First-principles data

Calculations on the (100) surface of epsilon-HfH2 (I4/mmm) (3.5 Å film) with PBE+SOC yield a surface energy of 1.60 J/m2.
With PET-MAD-S 1.6 (machine-learned potential), we obtain for the (0001) surface plane of Pt2Si3 (P6_3/mmc) (6.1 Å film) a surface energy of 1.24 J/m2.
Calculations on the (110) surface plane of RuAl2 (I4/mmm) (17.7 Å film) with DFT (PBE) (remark: doubtful: it includes the strain energy of another functional's geometry) yield a surface energy of 1.71 J/m2.
Calculations on the (110) surface of B2 AuMg (Pm-3m) (4.6 Å film) with EAM (force field) yield a surface energy of 0.41 J/m2.
With DFT (PBE), we obtain for the (010) surface plane of RbAgHfTe3 (P2_1/m) (8.3 Å film) (remark: doubtful: it includes the strain energy of another functional's geometry) a surface energy of 0.21 J/m2.
Calculations on the (100) surface plane of GaNbO4 (C2/m) (17.9 Å film) with DFT (PBEsol) yield a surface energy of 1.27 J/m2.
With DFT (PBEsol), we obtain for the (10-10) surface of wurtzite AlP (P63mc) (6.7 Å film) a surface energy of 0.85 J/m2.
Experimentally, TiO2 (rutile, P42/mnm) has a mean surface energy of 2.2 J/m² (surface enthalpy). With Buckingham (force field), we obtain for the (100) surface plane of columbite TiO2 (11.3 Å film) a surface energy of 2.42 J/m2.
In the lab, ZrO2 (monoclinic, P21/c) shows a mean surface energy of 2.9 J/m² (surface enthalpy, hydrated surface, averaged over facets, calorimetry on nanoparticles). With DFT (PBEsol), we obtain for the (110) surface plane of anatase-type ZrO2 (8.5 Å film) a surface energy of 1.54 J/m2.
Calculations on the (001) surface plane of TiGe2O6 (C2) (5.8 Å film) with MACE-MPA-0 (machine-learned potential) yield a surface energy of 1.28 J/m2.
With SevenNet-l3i5 (machine-learned potential), we obtain for the (100) surface of FeAs2 (Pnnm) (7.9 Å film) a surface energy of 1.61 J/m2.
With r2SCAN meta-GGA, we obtain for the (111) surface plane of L12 Cu3Au (Pm-3m) (8.6 Å film) a surface energy of 1.26 J/m2.
Calculations on the (010) surface of TiNb2CN2 (Imm2) (6.5 Å film) with DFT (PBEsol) yield a surface energy of 1.65 J/m2.
With MACE-MPA-0 (machine-learned potential), we obtain for the (11-20) surface of HfZrCO (R3m) (8.1 Å film) a surface energy of 2.11 J/m2.
With PET-OMAD-S (machine-learned potential), we obtain for the (001) surface plane of Ta3N5 (Cmcm) (15.5 Å film) a surface energy of 1.97 J/m2.
With PET-MAD-S 1.6 (machine-learned potential), we obtain for the (001) surface plane of Pd4S (P-42_1c) (8.3 Å film) a surface energy of 1.41 J/m2.
Calculations on the (010) surface plane of FeB-type HfSi (Pnma) (5.7 Å film) with DFT (PBE) yield a surface energy of 1.80 J/m2.
Calculations on the (001) surface plane of W2MoSi6 (C222) (19.8 Å film) with SCAN (remark: doubtful: it includes the strain energy of another functional's geometry) yield a surface energy of 2.22 J/m2.
Calculations on the (001) surface plane of MgCuAs (P4/nmm) (12.5 Å film) with DFT (PBE) (remark: doubtful: it includes the strain energy of another functional's geometry) yield a surface energy of 0.54 J/m2.
Calculations on the (11-20) surface of Si5CGe4 (R3m) (7.5 Å film) with DFT (PBEsol) yield a surface energy of 0.94 J/m2.
Calculations on the (11-20) surface plane of HfMoN2 (P-6m2) (7.3 Å film) with DFT (PBE) (remark: doubtful: it includes the strain energy of another functional's geometry) yield a surface energy of 2.22 J/m2.
With r2SCAN meta-GGA, we obtain for the (010) surface plane of In3Ga2P3As2 (Imm2) (8.1 Å film) (remark: doubtful: it includes the strain energy of another functional's geometry) a surface energy of 0.68 J/m2.
With PET-MAD-S 1.6 (machine-learned potential), we obtain for the (001) surface plane of orthorhombic CaTiO3 (10.7 Å film) a surface energy of 1.17 J/m2.
With DFT (PBE), we obtain for the (100) surface plane of RuNiGe2 (P2_1) (9.5 Å film) a surface energy of 1.40 J/m2.